Simulation summary

1. conversion of the ring species cyclo[CCHCHCH(O)CHCH]* to cyclo[CCCHCH(O)CHCH]* with release of H* onto Ru(10-15): harmonic transition-state theory on r²SCAN+rVV10//rev-vdW-DF2 (remark: the same calculation in rev-vdW-DF2 missed its lab check on barriers) log₁₀ of the forward rate constant k$_{f}$ (s⁻¹) at 200 °C 6.9, log₁₀ of the forward rate constant k$_{f}$ (s⁻¹) at 300 °C 8.1, log₁₀ of the forward rate constant k$_{f}$ (s⁻¹) at 400 °C 8.9, log10 of the reverse rate constant in s⁻¹ at 300 °C, per site at unit coverages 5.5
2. Al(CH$_{3}$)$_{3}$F* dissociation to Al(CH$_{3}$)$_{3}$* + F* at the (321) surface of molybdenum: harmonic transition-state theory on rev-vdW-DF2 (remark: this method missed its lab check on barriers; a bond is so stretched that an adsorbate may be little more than its pieces; only an estimate, as no saddle converged) log₁₀ of the forward rate constant k$_{f}$ (s⁻¹) at 200 °C 9.1, log₁₀ of the forward rate constant k$_{f}$ (s⁻¹) at 300 °C 9.9, log₁₀ of the forward rate constant k$_{f}$ (s⁻¹) at 400 °C 10.4
3. reaction RhCp(CO)2* → RhCp(CO)* + CO* on Rh(111) precovered with 1.9 (Cp) per nm², supercell area of 1.57 nm²: harmonic transition-state theory on optB88-vdW//rev-vdW-DF2 (remark: the same calculation in rev-vdW-DF2 missed its lab check on clean surfaces' barriers; may be too fast, as any rise to the separated fragments isn't counted) log₁₀ of the forward rate constant k$_{f}$ (s⁻¹) at 200 °C 11.8, log₁₀ of the forward rate constant k$_{f}$ (s⁻¹) at 300 °C 12.0, log₁₀ of the forward rate constant k$_{f}$ (s⁻¹) at 400 °C 12.2, log10 of the reactive sticking coefficient at 300 °C, neglecting site blocking by the layer 0.0